crystal & case & theory & remark & work-function modification Δϕ due to the coating [eV] \\
\hline
clean Cu(111) & ordered monolayer of the carboxylic acid C9H18O2 (R-COOH → RCOO* + ½ H2, R = octyl), grafting density 5.21 molecules/nm², 2 per simulation cell & optB88-vdW on rev-vdW-DF2 geometries & this kind of calculation missed its lab check; such changes were mostly too negative; noisy by about 0.05 eV & -0.99 \\